DFT results

We ran rev-vdW-DF2 on the band of the bend of OH bonded to Si (mixed with the Si-O stretch of OH bonded to Si; motion of the slab's own bonds; one mode per cell) at the reacting site after the step O-H* + SiH2I2 → O-SiH2I* + HI on amorphous SiO2 with a surface OH density of 4.1 nm⁻² (in-plane cell area of 1.5 nm²) (remark: not checked against measurements; one small patch, and a learned potential made the glass; the product may have lower forms) and found that its out-of-plane IR intensity per cell is 0.9 km/mol.